Calculated properties

DFT (r2SCAN) predicts that Nb5S2Se2 [C2/m] has a permittivity at 633 nm (ε1) of 0.98 and a permittivity at 633 nm (ε2) of 20.

DFT (r2SCAN) gives Al2Ni2Sc [P4/nmm] a permittivity at 633 nm (ε1) of -2.4 and a permittivity at 633 nm (ε2) of 13.

DFT (r2SCAN) predicts that Nd2RhSi3 [P6/mmm] has a permittivity at 633 nm (ε1) of 2.3 and a permittivity at 633 nm (ε2) of 17.

DFT (r2SCAN) gives CN2Ti3 [Immm] a permittivity at 633 nm (ε1) of -0.04 and a permittivity at 633 nm (ε2) of 4.3.